First-principles data

Compound, Symmetry, Case, Method, Result, experimental value
Al2CuTi6, "P-62m, #189", -, PET-MAD-S 1.6 (machine-learned potential), volume 16 Å^3/atom, -
As2SeTe2, "R-3m, #166", "2D slab, 3 layers", LAK, calculated energy band gap 0.8 eV, bulk As2SeTe2 (amorphous): optical gap = 0.89 eV (optical absorption edge)